AsBrCd2, atomically thin sheet by r2SCAN => calculated electronic band gap 0.18 eV
MoTe2, sheet, two layers, turned 180°, Te over a hollow by HSE06 => calculated electronic band gap 1.55 eV
CdZnTe$_{2}$ (space group I$\bar{4}$2d, tetragonal) by PBEsol => calculated electronic band gap 0.89 eV
Ta$_{2}$Nb$_{2}$C$_{2}$TeS (space group Pmn2$_{1}$, orthorhombic), superlattice with 2/2 periodicity by PBEsol => calculated electronic band gap 0.00 eV
Ni$_{2}$GaAl (space group P4/mmm, tetragonal) by LDA => calculated electronic band gap 0.00 eV
SrPbPI, 2D sheet, bilayer, 180° twist, Pb on top of P by r2SCAN+rVV10 => calculated electronic band gap 0.00 eV
Cs$_{2}$MgCdBr$_{6}$ (space group P$\bar{3}$m1, trigonal), superlattice with 1/1 periodicity by PBEsol => calculated electronic band gap 3.26 eV
AlInB$_{2}$N$_{4}$ (space group P3m1, trigonal), superlattice with 1/1 periodicity by HSE06@PBE => calculated electronic band gap 2.07 eV